Compound	System	Theory	Remark	Vertical emission energy for radiative hole capture at charge state +1 [eV]	Vertical photoionization energy for hole emission from charge state +2 [eV]
monoclinic HfO₂	As substitutional on O, O sublattice position coordinated by 3 Hf atoms, mean separation 2.08 Å, total spin magnetization 1 μB (charge state +2), 0 μB (charge state +1), metastable state of the +1 defect	HSE06	it has rearranged away from the named sites; one charge is never the lowest (negative U); the host also self-traps holes; such energies were too low in their lab check	1.82	3.67